DFT results

## non-crystalline InGaZnO₄, O atom (bonded to 1 In, 1 Ga and 1 Zn; 2.89 Å from the defect) at an O vacancy (charge +2; the missing O was bonded to 2 In and 2 Zn; nearest metals Zn at 2.2 Å, In at 2.3 Å, In at 2.4 Å, Zn at 2.5 Å and Zn at 3.4 Å)
HSE06 on r2SCAN geometries results
remark: such values missed their lab check; a learned potential made the glass; the sign means little, as η is near 1
¹⁷O quadrupole coupling C_Q (eQV_zz/h): 4.29 MHz